First-principles data

r2SCAN+U run on FeNbV2O8 in Cm finished: calculated lowest direct bandgap = 1.37 eV
r2SCAN+rVV10 run on Sr2CuO2I in R-3m finished: calculated lowest direct bandgap = 2.73 eV